With PBEsol, we obtain for substitutional Re on the vanadium site in tetragonal scheelite bismuth vanadate (site fraction 1/4) (remark: doubtful) a substitution energy of 4.2 eV.
With LAK, we obtain for a neutral Os-on-Li antisite defect (6-fold site) in Li₄OsH₆ (space group R3̄c) (44-site supercell, all Δμ = 0 relative to the elemental phases) (remark: doubtful: it includes the strain energy of another functional's geometry) a formation energy of 4.5 eV.